CaCu3Ti4O12 [Im-3], neutral Ti vacancy, Ti-rich / r2SCAN / formation energy of the unrelaxed defect 15.83 eV / change in total magnetic moment 2 Bohr magnetons
Ga7AlO12 [No. 2], H_i / HSE06 (remark: further charges may be stable) / (1-/1+) transition level above the valence band 4.31 eV / (1-/1+) transition level below the conduction band 0.06 eV
Ge4Se3S [No. 2], V_S^{0}, S-rich limit / r²SCAN+rVV10 / formation energy of the unrelaxed defect 2.89 eV / change in total magnetic moment 0.0 Bohr magnetons
monoclinic HfO2 [No. 14], H_i-V_Hf / HSE06 (remark: the host may rearrange around v_Hf–H_i(-5); v_Hf–H_i(-5) may not be converged) / metastable (5-/4-) transition level above the valence band 3.69 eV / metastable (5-/4-) transition level below the conduction band 2.00 eV
LiMnPO4 (011) [No. 63], terminated by Li over 4 O, P and 2 Mn, from the bulk band edges / HSE06 / EA 0.53 eV
NbMoO4 (010) [No. 65], terminated by O over NbMoO2 / r²SCAN+U / mean tensile surface stress (τ_11 + τ_22)/2 0.5 N/m
half-Heusler YPdBi (111), terminated by Y over Pd, from the bulk band edges / HSE06 / ionization energy 3.12 eV
Ba2MgSi2O7 [P-421m], Si on Mg's site / r²SCAN with HSE06 band edges (remark: further charges may be stable) / zero-phonon energy for hole capture at a centre of charge 0 4.48 eV / lattice relaxation energy for hole capture by the 0 charge state 1.76 eV / mean phonon energy E_ph for capture of a hole by the 0 charge state 66 meV / HR factor S, lower limit (h⁺ capture, charge state 0) 26.6 / classical hole capture barrier (q = 0) 1.06 eV / emission peak energy for radiative hole capture in charge state 0 2.73 eV
2H-SiC [P63mc], P on C's site / r²SCAN with HSE06 band edges (remark: further charges may be stable) / (0/1+) donor level above the valence band 3.12 eV / (0/1+) donor level below the conduction band 0.05 eV; vs measured: SiC (6H, P63mc): defect level below the conduction band = 130 meV (for P, donor, cubic site); SiC (phase not stated): defect level below the conduction band = 60 meV (for P, donor, hexagonal site)
LiNbO3-type MgTiO3 [R3c], N on O's site / r²SCAN with HSE06 band edges / (2+/3+) triple donor level above the valence band 1.52 eV / (2+/3+) triple donor level below the conduction band 3.59 eV / (1-/0) acceptor level above the valence band 2.19 eV / (1-/0) acceptor level below the conduction band 2.93 eV
Bi4In2S9 [No. 165], self-trapped electron polaron / r²SCAN+rVV10 (remark: no self-trapped carrier was found) / polaron binding energy 0.00 eV
zinc-blende SiGe, P_Si-P_Ge, alloy in an ordered configuration / HSE06 (remark: P_Ge–P_Si(+2) can rearrange into a lower defect; P_Ge–P_Si can rearrange into a lower defect; shallow levels aren't counted) / highest stable charge state 2 e